With r²SCAN, we obtain for Gd$_3$CuGeS$_7$ (space group P6$_3$) an electron band mass of 1.70 m_e.